PBE run on LuGa₃O₆ in R3 finished: lowest optical phonon frequency at Γ (imaginary shown as negative) = 124.9 cm⁻¹